Simulation summary

| Compound | Theory | Remark | Activation energy relative to the separately adsorbed reactants [eV] |
|---|---|---|---|
| the reaction CH3CNC* + O* → CH2CNC* + OH* on Ru(0001) | optB88-vdW//rev-vdW-DF2 | the same calculation in rev-vdW-DF2 missed its lab check | 1.46 |